First-principles data

tetragonal LuPtC2 (space group P4/nmm) / HSE06 / ΔH_f -0.13 eV per atom
orthorhombic CsBaI3 (space group Cmcm) / MACE-MPA-0 (machine-learned potential) / ΔH_f -1.86 eV per atom
BiIn5S2Te7 (space group Cm) / LDA (remark: doubtful: it includes the strain energy of another functional's geometry) / ΔH_f -0.24 eV per atom
rhombohedral SrIn (space group R-3m), initialized in the R-3m phase / r²SCAN / ΔH_f -0.44 eV per atom
monoclinic SnPbCd6Se6Te2 (space group Pm) / r²SCAN (remark: doubtful: it includes the strain energy of another functional's geometry) / ΔH_f -0.55 eV per atom
rhombohedral MgGa2S4 (space group R3m) / LAK (remark: doubtful: it includes the strain energy of another functional's geometry) / ΔH_f -1.02 eV per atom
orthorhombic MgIr2Si2 (space group Pmmn) / HSE06 (remark: doubtful: it includes the strain energy of another functional's geometry) / ΔH_f -0.66 eV per atom
trigonal ZrMo2Si3C6 (space group P3m1) / PBEsol / ΔH_f 0.10 eV per atom